Relaxed structures from a DFT study of these cases:
- H2 adsorbed on amorphous SiO2 with 4.1 OH per nm², carrying the product of O-H* + CoCp2 → O-Co(C5H5)* + CpH
- the reaction Co(C5H5)* + H2 → CoH* + CpH on amorphous SiO2 with 4.1 OH per nm², carrying the product of O-H* + CoCp2 → O-Co(C5H5)* + CpH
- the reaction Co(C5H5)* + H2 → CoH(C5H5)* + H* (with that H on an atom that held the fragment) on amorphous SiO2 with 4.1 OH per nm², carrying the product of O-H* + CoCp2 → O-Co(C5H5)* + CpH

They can include metastable forms and reference structures, such as a clean host or a free molecule. Learned potentials proposed many of the starting structures, and made any amorphous part.

A slab (C5CoH16O60Si29, net moment 3 μB), relaxed in r2SCAN+rVV10 with the first 34 atoms held:
111
Lattice="12.0481 0 0 -0.1842 12.0409 0 0 0 27.5" pbc="T T F"
H 6.495 8.504 6
H 1.397 2.37 6.221
H 5.891 4.253 6.189
H 11.44 11.547 6.236
O 0.269 11.59 6.618
O 0.771 2.226 6.933
O 8.161 3.645 7.092
H 10.634 4.226 7.212
Si 6.606 3.958 7.436
Si 6.571 8.685 7.449
Si 0.771 0.764 7.654
O 7.192 10.182 7.744
H 2.94 4.14 7.884
Si 9.444 3.98 8.027
O 5.941 2.668 8.148
O 7.549 7.546 8.092
O 5.076 8.57 8.086
O 2.237 0.405 8.21
O 6.488 5.182 8.481
O 9.145 0.083 8.704
O 11.695 0.874 8.784
O 9.067 5.368 8.81
O 3.884 10.753 8.875
O 9.703 2.679 8.951
Si 7.654 6.183 8.968
Si 7.948 10.878 9
Si 3.326 0.06 9.346
Si 10.2 1.178 9.301
Si 4.285 9.267 9.312
O 8.806 9.659 9.647
O 2.968 8.441 9.835
O 6.863 11.426 10.101
O 5.329 9.28 10.562
O 2.308 11.819 10.685
Si 3.02 4.298 9.33
O 3.023 5.893 9.463
O 4.469 1.163 9.658
Si 5.363 2.511 9.663
O 4.388 3.745 9.994
O 1.812 3.592 10.149
O 7.316 6.423 10.533
Si 2.846 7.021 10.574
O 6.532 2.599 10.793
O 10.348 1.095 10.902
Si 9.193 9.471 11.218
O 1.399 6.789 11.268
O 11.729 3.278 11.526
O 10.665 10.018 11.522
O 4.13 7.032 11.583
O 9.038 3.183 11.743
Si 1.295 3.323 11.663
O 9 7.956 11.713
Si 7.104 11.488 11.703
Si 10.451 2.374 11.902
Si 4.963 8.402 11.913
Si 7.617 2.427 11.986
Si 7.661 7.072 11.967
Si 2.002 0.289 12.138
O 7.972 0.852 12.059
O 8.159 10.345 12.106
O 1.955 1.927 12.215
O 0.32 11.811 12.378
O 6.403 7.976 12.502
O 1.68 4.588 12.63
Si 1.163 6.138 12.745
O 5.853 11.321 12.713
Si 11.399 10.615 12.835
O 3.98 9.265 12.856
O 7.948 6.014 13.145
O 11.708 6.167 13.349
O 2.759 11.632 13.266
O 10.706 1.867 13.401
O 0.203 9.367 13.403
O 7.114 2.778 13.479
H 4.263 3.237 13.498
O 1.954 7.211 13.692
O 10.321 11.285 13.878
H 5.137 5.72 14.019
Si 3.367 10.284 13.956
C 4.083 3.793 14.406
Si 1.154 8.473 14.374
H 7.997 10.34 14.427
Si 5.957 11.274 14.363
Si 10.3 0.753 14.497
C 4.559 5.099 14.685
Si 8.298 6.342 14.718
O 9.708 7.157 14.745
O 7.133 10.261 14.849
O 6.252 0.733 14.913
O 8.781 1.125 14.926
Si 7.353 1.915 14.863
Si 11.214 6.583 14.873
O 2.285 9.507 14.883
O 4.57 10.701 14.937
H 7.031 8.149 15.206
O 7.122 7.208 15.411
O 0.154 7.766 15.432
C 3.398 3.312 15.547
O 8.595 4.992 15.542
H 2.948 2.335 15.648
H 7.978 4.246 15.747
O 11.293 0.805 15.771
O 11.297 5.316 15.87
H 10.419 4.918 15.996
C 4.167 5.437 16.011
O 7.103 2.931 16.076
Co 5.463 3.794 16.179
H 11.283 1.591 16.32
C 3.445 4.323 16.547
H 4.368 6.374 16.507
H 2.991 4.27 17.525

A slab (CoH12O60Si29, net moment 3 μB), relaxed in r2SCAN+rVV10 with the first 34 atoms held:
102
Lattice="12.0481 0 0 -0.1842 12.0409 0 0 0 27.5" pbc="T T F"
H 6.495 8.504 6
H 1.397 2.37 6.221
H 5.891 4.253 6.189
H 11.44 11.547 6.236
O 0.269 11.59 6.618
O 0.771 2.226 6.933
O 8.161 3.645 7.092
H 10.634 4.226 7.212
Si 6.606 3.958 7.436
Si 6.571 8.685 7.449
Si 0.771 0.764 7.654
O 7.192 10.182 7.744
H 2.94 4.14 7.884
Si 9.444 3.98 8.027
O 5.941 2.668 8.148
O 7.549 7.546 8.092
O 5.076 8.57 8.086
O 2.237 0.405 8.21
O 6.488 5.182 8.481
O 9.145 0.083 8.704
O 11.695 0.874 8.784
O 9.067 5.368 8.81
O 3.884 10.753 8.875
O 9.703 2.679 8.951
Si 7.654 6.183 8.968
Si 7.948 10.878 9
Si 3.326 0.06 9.346
Si 10.2 1.178 9.301
Si 4.285 9.267 9.312
O 8.806 9.659 9.647
O 2.968 8.441 9.835
O 6.863 11.426 10.101
O 5.329 9.28 10.562
O 2.308 11.819 10.685
Si 3.023 4.299 9.33
O 3.028 5.894 9.461
O 4.472 1.163 9.661
Si 5.364 2.513 9.663
O 4.391 3.748 9.99
O 1.818 3.591 10.152
O 7.311 6.426 10.529
Si 2.849 7.021 10.575
O 6.54 2.611 10.789
O 10.358 1.101 10.901
Si 9.185 9.463 11.219
O 1.405 6.778 11.269
O 11.74 3.287 11.532
O 10.665 9.999 11.507
O 4.128 7.038 11.587
Si 1.307 3.318 11.668
O 8.994 7.951 11.719
Si 7.114 11.501 11.702
O 9.053 3.192 11.755
Si 10.466 2.377 11.902
Si 4.968 8.4 11.917
O 7.993 0.864 12.029
Si 7.629 2.436 11.973
Si 7.655 7.063 11.968
Si 1.998 0.282 12.137
O 8.154 10.346 12.108
O 1.949 1.916 12.217
O 0.318 11.794 12.359
O 6.411 7.984 12.502
O 1.703 4.576 12.64
Si 1.168 6.122 12.744
O 5.872 11.388 12.741
Si 11.416 10.582 12.813
O 4.008 9.276 12.872
O 7.932 5.987 13.128
O 11.706 6.145 13.331
O 2.746 11.615 13.264
O 10.729 1.851 13.397
O 0.226 9.337 13.37
O 7.122 2.76 13.48
O 1.956 7.185 13.701
O 10.346 11.243 13.866
Si 3.353 10.277 13.965
Si 1.149 8.447 14.373
H 7.974 10.336 14.435
Si 5.94 11.283 14.381
Si 10.334 0.712 14.468
Si 8.26 6.282 14.712
O 9.678 7.088 14.741
O 8.783 1.029 14.839
Si 7.424 1.91 14.839
Si 11.195 6.546 14.854
O 2.278 9.485 14.884
O 7.116 10.285 14.874
O 4.547 10.733 14.948
O 6.238 0.752 15.001
H 6.964 8.067 15.202
O 7.092 7.137 15.42
O 0.122 7.745 15.408
O 8.535 4.907 15.509
O 11.292 0.773 15.762
H 7.859 4.272 15.837
O 11.288 5.268 15.836
H 10.415 4.874 15.993
O 7.135 2.785 16.142
H 11.409 1.605 16.225
Co 5.654 1.82 16.852
H 4.494 1.29 17.706

A slab (CoH12O60Si29, net moment 3 μB), relaxed in r2SCAN+rVV10 with the first 34 atoms held:
102
Lattice="12.0481 0 0 -0.1842 12.0409 0 0 0 27.5" pbc="T T F"
H 6.495 8.504 6
H 1.397 2.37 6.221
H 5.891 4.253 6.189
H 11.44 11.547 6.236
O 0.269 11.59 6.618
O 0.771 2.226 6.933
O 8.161 3.645 7.092
H 10.634 4.226 7.212
Si 6.606 3.958 7.436
Si 6.571 8.685 7.449
Si 0.771 0.764 7.654
O 7.192 10.182 7.744
H 2.94 4.14 7.884
Si 9.444 3.98 8.027
O 5.941 2.668 8.148
O 7.549 7.546 8.092
O 5.076 8.57 8.086
O 2.237 0.405 8.21
O 6.488 5.182 8.481
O 9.145 0.083 8.704
O 11.695 0.874 8.784
O 9.067 5.368 8.81
O 3.884 10.753 8.875
O 9.703 2.679 8.951
Si 7.654 6.183 8.968
Si 7.948 10.878 9
Si 3.326 0.06 9.346
Si 10.2 1.178 9.301
Si 4.285 9.267 9.312
O 8.806 9.659 9.647
O 2.968 8.441 9.835
O 6.863 11.426 10.101
O 5.329 9.28 10.562
O 2.308 11.819 10.685
Si 3.022 4.299 9.33
O 3.028 5.894 9.461
O 4.472 1.163 9.661
Si 5.363 2.513 9.663
O 4.391 3.748 9.99
O 1.818 3.592 10.152
O 7.311 6.426 10.529
Si 2.849 7.021 10.575
O 6.54 2.611 10.789
O 10.358 1.101 10.901
Si 9.186 9.463 11.219
O 1.404 6.778 11.269
O 11.74 3.287 11.533
O 10.665 10 11.507
O 4.128 7.038 11.587
Si 1.307 3.319 11.668
O 8.994 7.951 11.719
Si 7.115 11.5 11.702
O 9.053 3.192 11.756
Si 10.466 2.377 11.902
Si 4.968 8.4 11.917
O 7.993 0.864 12.028
Si 7.629 2.436 11.972
Si 7.655 7.063 11.968
Si 1.999 0.283 12.137
O 8.155 10.347 12.108
O 1.949 1.917 12.217
O 0.319 11.794 12.36
O 6.41 7.985 12.502
O 1.702 4.577 12.641
Si 1.167 6.123 12.744
O 5.873 11.386 12.741
Si 11.416 10.583 12.813
O 4.006 9.277 12.871
O 7.931 5.987 13.128
O 11.706 6.146 13.331
O 2.747 11.618 13.266
O 10.728 1.851 13.397
O 0.225 9.337 13.37
O 7.122 2.76 13.479
O 1.956 7.185 13.703
O 10.346 11.243 13.866
Si 3.353 10.277 13.965
Si 1.149 8.447 14.373
H 7.975 10.334 14.435
Si 5.94 11.281 14.381
Si 10.332 0.712 14.469
Si 8.26 6.28 14.712
O 9.677 7.087 14.741
O 8.782 1.029 14.839
Si 7.422 1.91 14.838
Si 11.194 6.547 14.854
O 2.277 9.486 14.884
O 7.117 10.284 14.874
O 4.547 10.731 14.948
O 6.237 0.751 14.999
H 6.961 8.064 15.202
O 7.091 7.134 15.42
O 0.121 7.745 15.408
O 8.535 4.905 15.507
O 11.289 0.774 15.764
H 7.857 4.271 15.836
O 11.287 5.269 15.836
H 10.414 4.874 15.992
O 7.128 2.786 16.14
H 11.399 1.605 16.229
Co 5.654 1.811 16.849
H 4.571 1.234 17.771

A slab (C5CoH16O60Si29, net moment 3 μB), relaxed in r2SCAN+rVV10 with the first 34 atoms held:
111
Lattice="12.0481 0 0 -0.1842 12.0409 0 0 0 27.5" pbc="T T F"
H 6.495 8.504 6
H 1.397 2.37 6.221
H 5.891 4.253 6.189
H 11.44 11.547 6.236
O 0.269 11.59 6.618
O 0.771 2.226 6.933
O 8.161 3.645 7.092
H 10.634 4.226 7.212
Si 6.606 3.958 7.436
Si 6.571 8.685 7.449
Si 0.771 0.764 7.654
O 7.192 10.182 7.744
H 2.94 4.14 7.884
Si 9.444 3.98 8.027
O 5.941 2.668 8.148
O 7.549 7.546 8.092
O 5.076 8.57 8.086
O 2.237 0.405 8.21
O 6.488 5.182 8.481
O 9.145 0.083 8.704
O 11.695 0.874 8.784
O 9.067 5.368 8.81
O 3.884 10.753 8.875
O 9.703 2.679 8.951
Si 7.654 6.183 8.968
Si 7.948 10.878 9
Si 3.326 0.06 9.346
Si 10.2 1.178 9.301
Si 4.285 9.267 9.312
O 8.806 9.659 9.647
O 2.968 8.441 9.835
O 6.863 11.426 10.101
O 5.329 9.28 10.562
O 2.308 11.819 10.685
Si 3.02 4.297 9.33
O 3.021 5.892 9.463
O 4.469 1.164 9.659
Si 5.364 2.512 9.664
O 4.389 3.747 9.993
O 1.813 3.588 10.149
O 7.315 6.422 10.533
Si 2.846 7.021 10.574
O 6.536 2.602 10.791
O 10.348 1.097 10.902
Si 9.192 9.47 11.218
O 1.401 6.787 11.27
O 11.732 3.28 11.531
O 10.667 10.012 11.522
O 4.13 7.031 11.583
Si 1.298 3.32 11.664
O 8.998 7.956 11.712
Si 7.104 11.489 11.703
O 9.04 3.183 11.752
Si 10.453 2.374 11.904
Si 4.963 8.402 11.913
Si 7.615 2.43 11.989
Si 7.658 7.072 11.967
Si 2.001 0.285 12.138
O 7.969 0.855 12.061
O 8.162 10.348 12.106
O 1.954 1.922 12.217
O 0.321 11.803 12.377
O 6.405 7.982 12.499
O 1.694 4.584 12.631
Si 1.169 6.133 12.747
O 5.853 11.322 12.712
Si 11.402 10.606 12.835
O 3.979 9.264 12.855
O 7.942 6.015 13.146
O 2.76 11.63 13.267
O 10.715 1.86 13.401
O 11.714 6.157 13.351
O 0.206 9.359 13.403
O 7.105 2.781 13.482
H 4.709 4.895 13.737
O 1.959 7.205 13.694
O 10.326 11.277 13.879
Si 3.367 10.282 13.957
H 3.534 2.558 14.352
Si 1.157 8.466 14.376
H 7.996 10.343 14.411
Si 5.957 11.275 14.361
Si 10.303 0.746 14.494
C 4.289 4.629 14.697
Si 8.29 6.355 14.717
O 9.71 7.155 14.738
O 7.138 10.266 14.845
O 6.25 0.735 14.915
O 8.781 1.116 14.91
Si 7.357 1.913 14.86
Si 11.213 6.576 14.871
O 2.286 9.502 14.885
O 4.571 10.7 14.936
C 3.681 3.391 15.023
H 7.052 8.188 15.185
O 7.128 7.247 15.398
O 0.155 7.757 15.431
O 8.57 5.011 15.556
O 11.287 0.8 15.775
H 7.95 4.267 15.755
O 11.282 5.309 15.868
C 4.32 5.433 15.864
H 4.764 6.414 15.938
H 10.399 4.923 16.001
O 7.128 2.916 16.088
H 11.278 1.592 16.316
Co 5.426 3.597 16.347
C 3.324 3.424 16.399
H 2.824 2.636 16.942
C 3.721 4.695 16.923
H 3.565 5.048 17.931
